Calculated properties

Calculations on Cd4Hg3S6Se [R3m] with HSE yield a formation energy of -0.56 eV/atom.